Simulation summary

Task: estimate the HSE06 on r2SCAN+rVV10 geometries result for polar orthorhombic (Pca21) HfO2 ((101) film at 0% biaxial strain, uniform polarization reversal through the tetragonal structure) (remark: not checked against measurements).
Answer: transition-state energy for polarization switching, relative to the initial polar state 83.2 meV per formula unit

Q: What does r2SCAN give for amorphous indium zinc oxide (2:1 In:Zn) with one O replaced by N (at an O site originally bonded to In at 2.07 Å, In at 2.15 Å, In at 2.23 Å, In at 2.52 Å, Fermi level at the conduction band minimum, against ½N2 and ½O2) (remark: a learned potential made the glass; not checked against measurements, and a related check on crystals missed; one site in one model)?
A: The formation energy in charge state +1 is 4.46 eV and the formation energy in charge state -1 is 4.43 eV.

Q: What does HSE06 ΔSCF on r2SCAN geometries give for Al on C's site next to interstitial H in C (Fd-3m) (charge 0, atom: Al with 1 H at 1.45 Å and 6 C at 1.72 to 2.34 Å, part of the defect) (remark: such values missed their lab check, which had only other elements)?
A: The Al 2p binding energy minus that of aluminum substituting for carbon in charge state -1 is 2.46 eV.

Task: estimate the r2SCAN+rVV10 result for a freestanding ZrO2 membrane with (100) faces and 8 cation layers, derived from the tetragonal P42/nmc polymorph (indexed on a 3.6 × 3.6 × 5.2 Å cell, with 1 × (O replaced by NH) on each face per 37 Å² cell) (remark: not checked against measurements; it may have no barrier to the lower form; only metastable).
Answer: mean QTAIM charge of the cations in cation plane 1 from the surface (top and bottom averaged) 2.57 e, mean QTAIM charge of the cations in cation plane 2 from the surface (top and bottom averaged) 2.62 e, mean QTAIM charge of the cations in cation plane 3 from the surface (top and bottom averaged) 2.68 e and mean QTAIM charge of the cations in cation plane 4 from the surface (top and bottom averaged) 2.69 e

Task: estimate the ωB97M-V//ωB97X-D3(BJ) result for the ionizing collision of an electron with a free HfHCl2 molecule producing HfCl2 + H⁺ + 2e (remark: not checked against measurements).
Answer: thermodynamic threshold (T = 0 K) 16.37 eV

Q: What does HSE06 give for hydrogen interstitial (H_i) in a-In-Ga-Zn-O with In:Ga:Zn = 3:2:1 (174-atom sample no. 8, Fermi level at the conduction band minimum, against ½H2) (remark: a learned potential made the glass; not checked against measurements)?
A: The minimum formation energy among the sites for charge +1 is -0.97 eV and the defect formation energy at the lowest-energy site (q = -1, only the hydride counted for q = -1) is 0.44 eV.

Task: estimate the rev-vdW-DF2 result for CH2N(ads) → HCN(ads) + H(ads) on Ni-terminated δ-Ni2Si(100) (axes b < a < c).
Answer: carbon-hydrogen distance in the activated complex (bond being broken) 1.42 Å, rigid-slab imaginary frequency at the first-order saddle point, given as a positive number 680 cm⁻¹, transition-state net Bader charge of the adsorbate -0.44 e and zero-point energy correction to the forward activation energy -0.18 eV

Q: What does r2SCAN on r2SCAN+rVV10 geometries give for an F atom (bonded to W, and to Al of the surface; F-W 2.07 Å, F-surface Al 1.86 Å; one of 2 alike) of intact adsorbed WF6 on clean NiAl(110) surface (coverage 1.08 per nm²) (remark: partly dissociated, with a bond stretched by over 18%; may be in another magnetic state; at best metastable, as a reacted form is lower)?
A: The Bader charge on F in the ground state is -0.80 e, the final-state Bader charge of F, including the core-hole charge is -0.09 e and the extra electrons in the adsorbate's Bader volumes with the core hole relative to the ground state (overestimate of charge transfer) is 0.62.

Q: What does rev-vdW-DF2 give for the band of the antisymmetric Hf-N stretch of N bonded to two C and Hf (mixed with the rock of CH3 bonded to N; one mode per cell) at the reacting site after the step Ge-H* + Hf(NEtMe)4 → Ge-Hf(NEtMe)3* + HNEtMe on Ge(100)-(2×1):H with one H bonded to each Ge of every dimer (1.3 nm² cell) (remark: the product may have lower forms)?
A: The mean bond length ⟨r⟩ of the stretching bonds is 2.015 Å.

Task: estimate the transition-state theory on optB88-vdW//r2SCAN+rVV10 result for the reaction N-H* + HfI4 → N-HfI3* + HI at a full inhibitor layer of acetylacetone (enol) (bound by Hacac + NH2* → C5H7O2* + NH3; 3.4 per nm²), less one molecule per cell, on amorphous Si3N4 with 4.3 NH2 and 4.3 NH per nm² (1.16 nm² cell, gas at 10 Pa) (remark: not checked against measurements; from a constrained structure, not a true saddle; its edge-sharing tetrahedra may be unusually reactive; one patch of a glass that a learned potential made; the slab has a lower form; with estimated vibrations).
Answer: log10(net TOF / s⁻¹) at 150 °C, without competing reactions -25.7, log10(net TOF / s⁻¹) at 250 °C, without competing reactions -18.6 and log10(net TOF / s⁻¹) at 350 °C, without competing reactions -14.9

Q: What does LAK on r2SCAN geometries give for an H atom (of a hydroxyl; nearest O at 0.972 and 2.39 Å; its O has Zn at 2.04 Å (which has 4 O), Zn at 2.12 Å (4 O), Zn at 2.21 Å (5 O)) at interstitial H (charge -1; as a hydroxyl; nearest metals Zn at 2.4 Å, Zn at 2.6 Å, Zn at 2.7 Å, Zn at 2.7 Å and Zn at 2.9 Å) in amorphous InZnO_x (In/Zn = 1/1) (remark: such values missed their lab check, which had only other elements; a learned potential made the glass; it may ionize in a larger cell; metals trap two of the electrons, and in HSE06 such forms are almost never as stable as charge +1; includes a lasting rearrangement of the glass)?
A: The nuclear quadrupole coupling constant C_Q of ²H is 0.285 MHz and the quadrupolar asymmetry parameter ηQ is 0.06.

Q: What does r2SCAN+rVV10 give for the reaction H* + H* → H2(g) (recombinative desorption) at the two atoms of one dimer (Ga-H and As-H) on otherwise clean GaAs(001)-c(4×4)α (the dimer is the middle one of its block, 1.28 nm² cell) (remark: the surface rearranged as it relaxed)?
A: The d(H–H) at the TS (bond formed) is 1.11 Å, the transition-state interatomic distance of the Ga–H bond broken in the reaction is 1.69 Å, the transition-state interatomic distance of the As–H bond broken in the reaction is 1.87 Å and the lower bound on the magnitude of the imaginary frequency at the transition state is 1137 cm⁻¹.

Task: estimate the HSE06 on r2SCAN geometries result for an In atom (neighbours O at 2.06, 2.17, 2.20 and 2.44 Å; H at 1.75 Å; nearest metal Zn at 3.07 Å; 1.75 Å from the defect) at an O vacancy holding two H (charge 0; as two H on metals; the missing O was bonded to 1 In and 3 Zn; nearest metals Zn at 1.9 Å, Zn at 2.1 Å, In at 2.1 Å, Zn at 2.8 Å and Zn at 3.3 Å) in amorphous In-Ga-Zn oxide (In:Ga:Zn = 3:1:1) (remark: such values missed their lab check, which had only other elements; a learned potential made the glass).
Answer: quadrupole coupling constant C_Q of ¹¹⁵In -365 MHz and quadrupolar asymmetry parameter ηQ 0.30

Q: What does HSE06+rVV10 on r2SCAN+rVV10 geometries give for single Zr atom on a freestanding hexagonal-phase SiO2 bilayer, pristine (where it lands, in a periodic sheet of 84 atoms)?
A: The HOMO energy relative to the vacuum level on the atom's side is -2.70 eV and the E_LUMO − E_vac (atom side) is -2.31 eV.

Task: estimate the B2GP-PLYP-D3(BJ)//ωB97X-D3(BJ) result for C3H8 → C2H5 + CH3 (gas phase) (parent molecule: propane) (remark: not checked against measurements).
Answer: bond dissociation energy at 0 K 3.65 eV

Task: estimate the ωB97M(2)//PBE0-D3(BJ) result for the gas-phase reaction PtMe2(cod) + HF → PtMeF(cod) + CH4 (cod: 1,5-cyclooctadiene) (remark: not checked against measurements).
Answer: reaction enthalpy at 298 K -44.3 kJ mol⁻¹